crystal; system; functional; remark; result
vitreous TiSi₂O₆; one Ar atom; r²SCAN on r²SCAN+rVV10 geometries; "not checked against measurements; a learned potential made the glass; in some cells counted from a lower form of the glass"; activation energy for diffusion, from the most stable site to the top of the easiest path through the glass (median of 5 cells) 1.51 eV
amorphous ZnSnO3; one H2 molecule, at one cell's bottleneck, centred 1.66 Å from the nearest atom of the undisturbed glass, closest contact H to O 1.68 Å; r²SCAN on r²SCAN+rVV10 geometries; "not checked against measurements; a learned potential made the glass; for the intact gas, which may also react with the glass; the gas reacts beyond the saddle; the energy may include a settling of the glass; a lower path may be missing; a lower site may be missing"; Ea for diffusion (highest transition state on the easiest route through the glass vs. the most stable site) 1.45 eV
vitreous LaAlO₃; one Kr atom, at one cell's bottleneck, in a ring of 2 Al, 2 La and 4 O atoms, centred 2.11 Å from the nearest atom of the undisturbed glass, closest contact Kr to O 2.54 Å; rev-vdW-DF2 on r²SCAN+rVV10 geometries; "not checked against measurements; a learned potential made the glass; bonds of the glass change; a lower path may be missing; the energy may include a settling of the glass"; Ea for diffusion (highest transition state on the easiest route through the glass vs. the most stable site) 2.82 eV
vitreous Nb₂O₅; one N2 molecule; PBE0-D3(BJ) on r²SCAN+rVV10 geometries; "not checked against measurements; a learned potential made the glass; in some cells a lower path may be missing, or the energy may include a settling of the glass"; activation energy for diffusion, from the most stable site to the top of the easiest path through the glass (median of 5 cells) 2.22 eV